SrZrO3 (perovskite, 8 f.u. cell, 1 Ta in place of Zr, 1 N in place of O), most stable configuration found, fully relaxed, P1 symmetry, pseudocubic a ≤ b ≤ c / PBEsol on r2SCAN+rVV10 geometries (remark: not checked against measurements) / avg. N Born effective charge (BEC, aa component): -2.01 e / mean N BEC along b: -2.03 e / average dynamical effective charge of nitrogen in the c direction: -6.01 e